Calculated properties

Calculations on Sc4AgZn2Ga (R-3m) with DFT-r2SCAN yield a bare intraband plasma frequency ħω_p of 3.77 eV, a smallest eigenvalue of the unscreened plasma frequency tensor of 3.62 eV, a lowest plasmon energy of 13.00 eV, a solar energy absorption of an opaque layer of 48 %, a T_lum (film thickness 10 nm) of 29 % and a spectral width of the indefinite-permittivity range of 0.00 eV.